First-principles data

| Crystal | Symmetry | Functional | Calculated Kane parameter E_p for the transition across the lowest direct bandgap [eV] |
|---|---|---|---|
| Y6PtI10 | P-1 | r²SCAN+rVV10 | 0.11 |
| Cu2ZrCl6 | Cm | r²SCAN+rVV10 | 0.05 |
| NbOBr3 | Imm2 | r²SCAN+D4 | 0.32 |
| CsSnF3 | Pm-3m | r²SCAN+rVV10 | 6.63 |
| C3N4 | Cmcm | r²SCAN+rVV10 | 0.01 |
| Ba3(BO3)As | P63/mmc | r²SCAN | 0.14 |
| Be4SbI5 | Pmm2 | r²SCAN+rVV10 | 0.00 |
| Na2Te2 | Pbam | r²SCAN+rVV10 | 0.00 |